Calculated properties

Ta₂RhCu (P4mm)
functional: r2SCAN
bulk resistivity times mean free path along the axis where the product is largest: 32.5 ×10⁻¹⁶ Ω m²

BaLa₂Si₆ (P6/mmm)
functional: r2SCAN
bulk resistivity times mean free path along the axis where the product is largest: 24.9 ×10⁻¹⁶ Ω m²